Computed values

## Ga2AlCrO6 (No. 146)
DFT-HSE06 results
clamped-ion dielectric permittivity ε(∞): 3.94
refractive index (RI): 1.99
birefringence: 0.025
below-gap reflectance: 0.109
electronic polarizability volume: 11.1 Å³ per formula unit

## Li4Sr3Si2N6 (C2/m)
DFT-HSE06 results
clamped-ion dielectric permittivity ε(∞): 4.49
refractive index (RI): 2.12
birefringence: 0.083
below-gap reflectance: 0.129
electronic polarizability volume: 23.5 Å³ per formula unit

## GeSiO4 (No. 152)
DFT-r2SCAN results
clamped-ion dielectric permittivity ε(∞): 2.63
ionic dielectric constant ε_ion: 2.56
refractive index (RI): 1.62
birefringence: 0.016
below-gap reflectance: 0.056
electronic polarizability volume: 6.58 Å³ per formula unit

## Sr3GeN3 (No. 148)
DFT-r2SCAN results
clamped-ion dielectric permittivity ε(∞): 6.97
ionic dielectric constant ε_ion: 8.84
refractive index (RI): 2.64
birefringence: 0.627
below-gap reflectance: 0.203
electronic polarizability volume: 21.0 Å³ per formula unit

## CuMnHfS4 (Imma)
DFT-HSE06 results
clamped-ion dielectric permittivity ε(∞): 13.5
refractive index (RI): 3.68
birefringence: 0.497
below-gap reflectance: 0.328
electronic polarizability volume: 25.7 Å³ per formula unit

## ZnInGaTeS3 (No. 1)
DFT-HSE06 results
clamped-ion dielectric permittivity ε(∞): 6.00
refractive index (RI): 2.45
birefringence: 0.060
below-gap reflectance: 0.177
electronic polarizability volume: 25.9 Å³ per formula unit

## CuCdVO4 (No. 63)
DFT-HSE06 results
clamped-ion dielectric permittivity ε(∞): 4.77
refractive index (RI): 2.18
birefringence: 0.278
below-gap reflectance: 0.138
electronic polarizability volume: 11.6 Å³ per formula unit

## GaAlSb2 (No. 160)
r²SCAN and r²SCAN+rVV10 results
clamped-ion dielectric permittivity ε(∞): 12.5
ionic dielectric constant ε_ion: 1.23
refractive index (RI): 3.54
birefringence: 0.039
below-gap reflectance: 0.313
electronic polarizability volume: 21.8 Å³ per formula unit

## tolbachite (cupric chloride)
DFT-HSE06 results
clamped-ion dielectric permittivity ε(∞): 3.73
refractive index (RI): 1.93
birefringence: 0.507
below-gap reflectance: 0.101
electronic polarizability volume: 7.24 Å³ per formula unit

## LaWO4Cl (No. 62)
DFT-r2SCAN results
clamped-ion dielectric permittivity ε(∞): 4.05
ionic dielectric constant ε_ion: 14.8
refractive index (RI): 2.01
birefringence: 0.040
below-gap reflectance: 0.113
electronic polarizability volume: 13.5 Å³ per formula unit

## Cs2MnS2 (Ibam)
r²SCAN+rVV10 and HSE06 results
clamped-ion dielectric permittivity ε(∞): 3.78
ionic dielectric constant ε_ion: 3.75
refractive index (RI): 1.94
birefringence: 0.150
below-gap reflectance: 0.103
electronic polarizability volume: 18.3 Å³ per formula unit

## SrCrO4 (strontium chromate) (No. 88)
DFT-HSE06 results
clamped-ion dielectric permittivity ε(∞): 3.42
refractive index (RI): 1.85
birefringence: 0.015
below-gap reflectance: 0.089
electronic polarizability volume: 8.84 Å³ per formula unit
experiment: SrCrO4 (P21/c): refractive index 2.01

## MoO2Br2 (Cc)
DFT-HSE06 results
clamped-ion dielectric permittivity ε(∞): 4.84
refractive index (RI): 2.20
birefringence: 0.284
below-gap reflectance: 0.141
electronic polarizability volume: 15.0 Å³ per formula unit

## Ba2MnTe3 (No. 62)
r²SCAN+rVV10 and HSE06 results
clamped-ion dielectric permittivity ε(∞): 6.07
ionic dielectric constant ε_ion: 5.23
refractive index (RI): 2.46
birefringence: 0.020
below-gap reflectance: 0.179
electronic polarizability volume: 32.7 Å³ per formula unit

## KY(BH4)4 (potassium yttrium borohydride) (No. 63)
DFT-r2SCAN results
remark: has imaginary modes
clamped-ion dielectric permittivity ε(∞): 2.30
refractive index (RI): 1.52
birefringence: 0.001
below-gap reflectance: 0.042
electronic polarizability volume: 18.2 Å³ per formula unit
wavenumber of the highest-lying longitudinal polar phonon: 2588 cm^-1

## CaLaAgF6 (No. 143)
DFT-HSE06 results
clamped-ion dielectric permittivity ε(∞): 2.55
refractive index (RI): 1.60
birefringence: 0.006
below-gap reflectance: 0.053
electronic polarizability volume: 10.1 Å³ per formula unit

## CuAuS (No. 63)
DFT-r2SCAN results
clamped-ion dielectric permittivity ε(∞): 10.0
ionic dielectric constant ε_ion: 2.67
refractive index (RI): 3.16
birefringence: 0.927
below-gap reflectance: 0.270
electronic polarizability volume: 11.1 Å³ per formula unit

## Bi2NiGaO6 (No. 146)
DFT-HSE06 results
clamped-ion dielectric permittivity ε(∞): 7.23
refractive index (RI): 2.69
birefringence: 0.317
below-gap reflectance: 0.210
electronic polarizability volume: 19.7 Å³ per formula unit

## RbGeI3 (P212121)
r²SCAN and r²SCAN+rVV10 results
clamped-ion dielectric permittivity ε(∞): 5.20
ionic dielectric constant ε_ion: 18.9
refractive index (RI): 2.28
birefringence: 0.237
below-gap reflectance: 0.152
electronic polarizability volume: 26.6 Å³ per formula unit

## YMgCuP2 (P3m1)
DFT-HSE06 results
clamped-ion dielectric permittivity ε(∞): 10.8
refractive index (RI): 3.28
birefringence: 0.040
below-gap reflectance: 0.284
electronic polarizability volume: 17.3 Å³ per formula unit

## LiReO2F4 (P-421m)
r²SCAN and r²SCAN+rVV10 results
remark: has imaginary modes
clamped-ion dielectric permittivity ε(∞): 2.63
ionic dielectric constant ε_ion: 3.29
refractive index (RI): 1.62
birefringence: 0.001
below-gap reflectance: 0.056
electronic polarizability volume: 7.94 Å³ per formula unit

## GdMoO4Br (No. 2)
DFT-HSE06 results
clamped-ion dielectric permittivity ε(∞): 3.64
refractive index (RI): 1.91
birefringence: 0.119
below-gap reflectance: 0.097
electronic polarizability volume: 14.1 Å³ per formula unit

## RbHTeOF4 (No. 15)
DFT-HSE06 results
clamped-ion dielectric permittivity ε(∞): 2.20
refractive index (RI): 1.48
birefringence: 0.042
below-gap reflectance: 0.038
electronic polarizability volume: 8.99 Å³ per formula unit

## SmBi2O4I (No. 123)
DFT-HSE06 results
clamped-ion dielectric permittivity ε(∞): 5.72
refractive index (RI): 2.39
birefringence: 0.200
below-gap reflectance: 0.168
electronic polarizability volume: 22.1 Å³ per formula unit

## BaCo3O6 (C2/m)
r²SCAN+U and PBEsol+U results
clamped-ion dielectric permittivity ε(∞): 6.61
ionic dielectric constant ε_ion: 5.16
refractive index (RI): 2.57
birefringence: 0.852
below-gap reflectance: 0.194
electronic polarizability volume: 19.8 Å³ per formula unit

## YAgSnTe3 (No. 11)
r²SCAN and r²SCAN+rVV10 results
remark: has imaginary modes
clamped-ion dielectric permittivity ε(∞): 13.3
refractive index (RI): 3.65
birefringence: 0.471
below-gap reflectance: 0.325
electronic polarizability volume: 34.5 Å³ per formula unit
wavenumber of the highest-lying longitudinal polar phonon: 188 cm^-1

## SiS (silicon monosulfide) (No. 36)
DFT-HSE06 results
clamped-ion dielectric permittivity ε(∞): 5.99
refractive index (RI): 2.45
birefringence: 0.533
below-gap reflectance: 0.176
electronic polarizability volume: 6.60 Å³ per formula unit

## CuAuSeS3 (No. 11)
DFT-HSE06 results
clamped-ion dielectric permittivity ε(∞): 9.95
refractive index (RI): 3.16
birefringence: 0.603
below-gap reflectance: 0.269
electronic polarizability volume: 22.0 Å³ per formula unit

## Ba(BF4)F (No. 38)
DFT-r2SCAN results
remark: has imaginary modes
clamped-ion dielectric permittivity ε(∞): 2.13
refractive index (RI): 1.46
birefringence: 0.026
below-gap reflectance: 0.035
electronic polarizability volume: 6.28 Å³ per formula unit
wavenumber of the highest-lying longitudinal polar phonon: 1164 cm^-1

## NiSn(BO3)2 (No. 148)
DFT-HSE06 results
clamped-ion dielectric permittivity ε(∞): 3.44
refractive index (RI): 1.86
birefringence: 0.107
below-gap reflectance: 0.090
electronic polarizability volume: 10.1 Å³ per formula unit

## Mg14FeVO16 (No. 47)
r²SCAN+U and HSE06 results
clamped-ion dielectric permittivity ε(∞): 3.23
ionic dielectric constant ε_ion: 6.86
refractive index (RI): 1.80
birefringence: 0.033
below-gap reflectance: 0.081
electronic polarizability volume: 30.7 Å³ per formula unit

## AgOCN (P21/m)
DFT-HSE06 results
clamped-ion dielectric permittivity ε(∞): 3.28
refractive index (RI): 1.81
birefringence: 0.343
below-gap reflectance: 0.083
electronic polarizability volume: 5.78 Å³ per formula unit